Calculated properties

HSE06 gives interstitial F in amorphous In-Ga-Zn-O with an In:Ga:Zn atomic ratio of 1:4:1 (mean over 3 sites with 1 Ga + 1 Zn around the defect's anion) (remark: a learned potential made the glass; not checked against measurements; a lower hop is often missed; one hop doesn't show how mobile it is) a lowest single-hop barrier (charge -1, F moves to another place) of 0.99 eV.

HSE06 gives interstitial H in amorphous In-Sn-Zn oxide (In:Sn:Zn = 1:1:1) (mean over sites) (remark: a learned potential made the glass; not checked against measurements) a lowest single-hop barrier (charge +1, the proton moves to another O) of 0.70 eV.

HSE06 predicts that an O vacancy in amorphous In-Sn-Zn oxide (In:Sn:Zn = 3:1:2) (mean over 3 sites with 3 In + 1 Zn around the O site) (remark: a learned potential made the glass; not checked against measurements) has a lowest single-hop barrier (charge +2, the vacancy moves) of 0.65 eV.

r2SCAN gives an interstitial O2 molecule in a-GaZnO with Ga:Zn = 1:5 (mean over sites next to voids) (remark: a learned potential made the glass; not checked against measurements; it may sooner change its charge at most sites; a lower hop is often missed; one hop doesn't show how mobile it is) a lowest single-hop barrier (charge 0, O2 moves to another place) of 1.59 eV.

r2SCAN predicts that amorphous In2O3 with one O atom replaced by Cl (averaged over sites) (remark: a learned potential made the glass; not checked against measurements; a lower hop is often missed; one hop doesn't show how mobile it is) has a lowest single-hop barrier (charge +1, Cl moves to another place) of 1.06 eV.

HISS predicts that the Cl_O defect in amorphous InGaZnO4 with a low mass density of 5.24 g cm⁻³ (averaged over sites) (remark: a learned potential made the glass; not checked against measurements; only 4 of 8 sites gave a value; a lower hop is often missed; one hop doesn't show how mobile it is; the sites that gave a value needn't be typical) has a lowest single-hop barrier (charge +1, Cl moves to another place) of 1.66 eV.

HISS gives an interstitial O2 molecule in amorphous Ga-Zn oxide (Ga:Zn = 5:1) (mean over sites beside voids) (remark: a learned potential made the glass; not checked against measurements; it may sooner change its charge at most sites; a lower hop is often missed; one hop doesn't show how mobile it is) a lowest single-hop barrier (charge 0, O2 moves to another place) of 1.98 eV.

HSE06 predicts that interstitial O in amorphous In-Ga-Zn-O with an In:Ga:Zn atomic ratio of 1:3:2 (averaged over sites) (remark: a learned potential made the glass; not checked against measurements; it may sooner change its charge at most sites; a lower hop is often missed) has a lowest single-hop barrier (charge 0, the O-O bond passes to another pair of O) of 1.45 eV.